Computed values

crystal; symmetry; case; method; remark; result
VMoMn4; #216; -; HSE06; -; N(E) within ~0.4 eV of EF 0.772 states/eV per atom
Co2B; I4/mcm; Au substituting for Co, 1 in 16; PBEsol; -; "N(E) within ~0.4 eV of EF 1.007 states/eV per atom; spin polarisation of the electronic states near the Fermi level -45.21 %; net spin magnetic moment per cell 13.17 μB; max. atomic spin moment ms 1.275 μB"
Chevrel-phase YMo6S8; R-3; neutral S vacancy (next to 4 Mo), 30-atom cell; HSE06; -; N(E) within ~0.4 eV of EF 0.238 states/eV per atom
CaNi2AlGa; #22; -; r²SCAN-L; -; N(E) within ~0.4 eV of EF 0.579 states/eV per atom
C54 titanium disilicide; -; Sn on the Ti site (SnTi), substituted fraction x = 1/12; r²SCAN-L; -; N(E) within ~0.4 eV of EF 0.383 states/eV per atom
CaLa2Te3; #164; neutral La antisite on the Ca site (LaCa), 24-site supercell; v2-sregTM; -; N(E) within ~0.4 eV of EF 0.558 states/eV per atom
ZrAuZn2; #63; -; r2SCAN; -; N(E) within ~0.4 eV of EF 0.435 states/eV per atom
cobalt sulfarsenide; #31; O on the S site (OS), substituted fraction x = 1/8; LDA; -; N(E) within ~0.4 eV of EF 0.184 states/eV per atom
Ba2YSnO6; Fm-3m; S substituting for O, 1 in 18; r2SCAN; -; N(E) within ~0.4 eV of EF 0.486 states/eV per atom
TaAu5; #38; -; MVS; -; N(E) within ~0.4 eV of EF 0.480 states/eV per atom
Ta3NbW4; #47; neutral vacant Ta site (VTa) (site 2 of 2), 32-site supercell; PBEsol; -; N(E) within ~0.4 eV of EF 0.775 states/eV per atom
Zr2RuZn3; #166; neutral vacant Zn site (VZn), 24-site supercell; LDA; -; N(E) within ~0.4 eV of EF 0.922 states/eV per atom
FeCo2PtNi4; P4mm; neutral Ni vacancy (next to 4 Co, 4 Ni and 4 Pt), 32-atom cell; r2SCAN; -; "N(E) within ~0.4 eV of EF 0.807 states/eV per atom; spin polarisation of the electronic states near the Fermi level -63.95 %; net spin magnetic moment per cell 39.66 μB; max. atomic spin moment ms 3.090 μB"
TiCu4ZnAl2; P4/mmm; Au substituting for Zn, 1 in 4; SG4; -; N(E) within ~0.4 eV of EF 0.427 states/eV per atom
titanium aluminum carbide 312 MAX phase; -; -; optPBE-vdW; -; N(E) within ~0.4 eV of EF 0.332 states/eV per atom
Pd3Tl2Se2; #166; P on the Se site (PSe), substituted fraction x = 1/8; LAK; -; N(E) within ~0.4 eV of EF 0.462 states/eV per atom
RhPdBi4; #123; -; r²SCAN+SOC; -; N(E) within ~0.4 eV of EF 0.550 states/eV per atom
PtPdSn4; #123; neutral Sn antisite on the Pt site (SnPt), 24-site supercell; PBEsol; -; N(E) within ~0.4 eV of EF 0.424 states/eV per atom
Ti4GaSiC2; #187; Hg on the Ga site (HgGa), substituted fraction x = 1/4; PBEsol; -; N(E) within ~0.4 eV of EF 0.388 states/eV per atom
HfZrAsP; #164; neutral vacant Hf site (VHf), 32-site supercell; r²SCAN+SOC; -; N(E) within ~0.4 eV of EF 0.345 states/eV per atom
Pt4Ag5; I4/mmm; neutral Pt-on-Ag antisite (next to 6 Ag and 6 Pt), 27-atom cell; r2SCAN; -; N(E) within ~0.4 eV of EF 0.690 states/eV per atom
ScAg3Zn8; P3m1; -; HSE03; -; N(E) within ~0.4 eV of EF 0.308 states/eV per atom
WC-type molybdenum mononitride; -; Br on the N site (BrN), 12.5% Br-doped; HISS; -; N(E) within ~0.4 eV of EF 0.259 states/eV per atom
AuInSn; #216; Hg on the In site (HgIn), substituted fraction x = 1/8; LDA; doubtful; N(E) within ~0.4 eV of EF 0.349 states/eV per atom
V2W3N5; #8; neutral vacant N site (Va_{N}) (site 4 of 5), 30-site supercell; HSEsol; -; N(E) within ~0.4 eV of EF 0.279 states/eV per atom
La6CO5; #12; neutral vacant O site (VO) (site 1 of 3), 36-site supercell; PBEsol; -; N(E) within ~0.4 eV of EF 0.444 states/eV per atom
Ba2CuAuO4; #123; neutral vacant Cu site (VCu), 32-site supercell; PBEsol; -; "N(E) within ~0.4 eV of EF 0.720 states/eV per atom; spin polarisation of the electronic states near the Fermi level -27.89 %; max. atomic spin moment ms 0.236 μB"
Ag3Zn3Al; #176; -; PBEsol; -; N(E) within ~0.4 eV of EF 0.244 states/eV per atom
Ti2NbAl9; #139; vanadium on the Ti site, substituted fraction x = 1/8; HSE06; -; N(E) within ~0.4 eV of EF 0.265 states/eV per atom
Y2Mg3Ge2; #2; -; PBEsol; -; N(E) within ~0.4 eV of EF 0.501 states/eV per atom
Ni2Zr3Ge4; #12; neutral vacant Zr site (VZr) (8-fold site), 27-site supercell; rev-vdW-DF2; -; N(E) within ~0.4 eV of EF 0.526 states/eV per atom
titanium trialuminide; #139; Sc on the Al site (ScAl) (site 2 of 5), 8.33% Sc-doped; LDA; -; N(E) within ~0.4 eV of EF 0.546 states/eV per atom